Within HSE06@PBE, Ca₂MgZnN₂I₂ [Cmm2, #35] (constrained to the Ca₂MgCdN₂I₂ lattice) is found to have a computed smallest direct gap of 1.492 eV.

Within DFT-PBEsol, Sr2ZrTiO6 [P4/mcc] (remark: doubtful) is found to have a hole mass (harmonic mean over directions) of 2.208 m_e.

Co₄NiSi₁₀ [R3̄m, #166] (shear strain of +3% between the [11̄00] and [0001] directions) was studied in MACE-MPA-0 (machine-learned potential), where its energy relative to the unstrained cell equals 2.234 meV/atom and its shear stress equals 1.843 GPa.

Within LAK, TiTaRu2 [P4/mmm] (on the lattice of TiWRu2) is found to have a density of states within about 0.2 eV of the Fermi level of 0.728 states/eV per atom and a mean Fermi velocity of 4.234 10⁵ m/s.

Cd3ZnS4 [P3m1] (-1.2% biaxial strain in the (0001) plane) was studied in Stillinger-Weber (force field), where its volume equals 23 Å³/atom.

Within DFT-PBEsol, Zr₄InAlN₂ [P6̄m2, #187] is found to have a lattice constant a of 3.246 Å, a lattice constant c of 14.54 Å, a density of 6.695 g/cm³, a mean distance to the nearest neighbour of 2.446 Å, a shortest distance from Al to its first shell of neighbours of 2.970 Å and a longest distance from Al to its first shell of neighbours of 3.246 Å.

Within DFT-r2SCAN, FeCoPt₂ [I4̄m2, #119] (constrained to the FeCoNi₂ lattice) is found to have a density of states within about 0.2 eV of the Fermi level of 0.561 states/eV per atom, a mean Fermi velocity of 3.812 10⁵ m/s, a spin polarisation near the Fermi level of -29.60 % and a largest spin moment on one atom of 2.885 μB.

Within PBE0@PBE, LiNbO3-type zinc metastannate (uniaxial strain ε = -1% along [112̄0]) is found to have a computed smallest direct gap of 3.808 eV. In experiments on unstrained ZnSnO3 (R3c), the band gap is 3.4 eV.

WC [F-43m] was studied in revPBE, where its density of states at the Fermi level equals 0.498 states/eV per atom and its mean Fermi velocity equals 4.604 10⁵ m/s.

MgMnF₄ [Cmmm, #65] was studied in DFT-PBE, where its elastic Debye temperature equals 458.9 K.

Within DFT (LDA), post-perovskite calcium iridate is found to have a density of states within about 0.2 eV of the Fermi level of 0.738 states/eV per atom and a largest spin moment on one atom of 0.001 μB.

Within DFT-r2SCAN, SnSi4Ge5 [Cm] (-3% uniaxial strain along [001], other dimensions held) is found to have a mean distance to the nearest neighbour of 2.382 Å, a shortest distance from Si to its first shell of neighbours of 2.345 Å and a longest distance from Si to its first shell of neighbours of 2.409 Å.